| Crystal | Space group | System | Method | Remark | Result |
|---|---|---|---|---|---|
| ScSiO | R-3m, no. 166 | - | TM | doubtful: the gap is so narrow that the bands may be inverted | directionally averaged hole effective mass (harmonic mean) 0.738 m₀ |
| VSiP | P4/nmm | - | DFT-r2SCAN | - | calculated density 4.608 g/cm3; nearest-neighbor distance averaged over all atoms 2.442 Å; lattice constant a 3.303 Å; c 7.268 Å; average of the 9 shortest interatomic distances from the V site 2.521 Å |
| MnRhCoAl | P-43m | - | MACE-MPA-0 (machine-learned potential) | - | enthalpy of formation -0.47 eV atom⁻¹ |
| SrCaGeO4 | Cmcm | - | DFT-r2SCAN | - | lattice constant a 5.358 Å; lattice parameter b 12.09 Å; c 5.359 Å; calculated density 5.059 g/cm3; nearest-neighbor distance averaged over all atoms 2.036 Å |
| AlPb2TaO6 | Fm-3m | - | DFT-PBEsol | - | calculated density 9.947 g/cm3; nearest-neighbor distance averaged over all atoms 2.100 Å; lattice constant a 7.828 Å; average of the 6 shortest interatomic distances from the Al site 1.925 Å |
| CCl2F3I | Cmce, no. 64 | +2.4% uniaxial strain along [001] | r2SCAN+D3(BJ) | - | atomic volume 21.3 Å³/atom |
| FeWTa2 | P4/mmm, no. 123 | spins ferromagnetic | r2SCAN-L | - | net magnetization 0.19 μB per atom |
| W2CrMn | Fm-3m | - | RPA@PBEsol | doubtful: it includes the strain energy of another functional's geometry | enthalpy of formation 0.11 eV atom⁻¹ |
| MoNbF6 | Fm-3m, no. 225 | - | DFT-HSE06 | - | net magnetization 0.12 μB per atom |
| Sn3Pt2 | R-3c, no. 167 | - | DFT-r2SCAN | doubtful | DOS near EF (about ±0.2 eV) 0.322 states/eV per atom |
| Cu4Ru5Nb3 | Pmmm, no. 47 | - | DFT-PBEsol | without LO-TO splitting | ω_max(Γ) 255 cm⁻¹ |
| InAlGa6SrBa | Imm2, no. 44 | +1% biaxial strain in the (010) plane | DFT-r2SCAN | - | avg. in-plane stress (+ = tension) 0.904 GPa |
| IrLa2Ba | R-3m, no. 166 | -1% biaxial strain in the (0001) plane | DFT-HSE06 | - | DOS near EF (about ±0.2 eV) 0.780 states/eV per atom; average vF 3.550 10⁵ m/s; strain energy 1.747 meV per atom; avg. in-plane stress (+ = tension) -0.648 GPa |
| AgCr3S8 | C2/m, no. 12 | - | DFT-PBEsol | - | average distance from the S site to its first coordination shell 2.082 Å |
| C18H10F3NO6S4 | P-1 | at 2 GPa | M06-HF | - | calculated lowest direct bandgap 6.708 eV |
| Al2Bi2BaO7 | R32, no. 155 | - | SCAN+rVV10 | doubtful: it includes the strain energy of another functional's geometry | enthalpy of formation -2.45 eV atom⁻¹ |
| MnCrSb2O8 | Cmmm, no. 65 | +2.25% shear strain between [010] and [100] | AM05 | - | DOS near EF (about ±0.4 eV) 0.219 states/eV per atom; near-EF spin polarization 69.88 %; largest atomic spin magnetic moment 3.529 Bohr magnetons |
| Ni2CoHf3Si3 | P3m1, no. 156 | - | MS-B86bl | doubtful | DOS near EF (about ±0.2 eV) 0.565 states/eV per atom |
| AgKC2 | P42/mmc, no. 131 | - | DFT-HSE06 | - | enthalpy of formation 0.36 eV atom⁻¹ |
| anticotunnite Li2O | - | at 16 GPa | MVS | - | conduction-band effective mass 1.11 m₀ |
| Pb4HgO5 | I4/m | - | DFT-PBEsol | - | E_onset (α = 10 μm⁻¹) 1.468 eV; optical reflectivity at a wavelength of 589 nm 38.12 %; n at 589 nm 3.709; Im(ñ) at 589 nm 1.342; n at 193 nm 1.692; Im(ñ) at 193 nm 1.727 |
| NbMoCu3Al3 | Pmm2 | +1.2% uniaxial strain along [001] | DFT-HSE06 | - | DOS near EF (about ±0.2 eV) 0.343 states/eV per atom |
| C2H2N4O12 | P21/c, no. 14 | +1.2% biaxial strain in the (010) plane | HSE06+D3(BJ) | - | calculated band gap 5.98 eV |
| C4H21NO6 | P21/m, no. 11 | at 1 GPa | DD-r2SCANH | - | calculated band gap 8.78 eV |